DFT results

compound, space group, method, remark, energy relative to the composition-weighted average of NbNi4Al and TaNi4Al in their F-43m forms [meV/atom]
cubic Ta-Nb-Ni-Al compound Ta3NbNi16Al4, No. 215, PET-OMat-S (machine-learned potential), doubtful: the cell and its end members may not have kept one structure, -0.187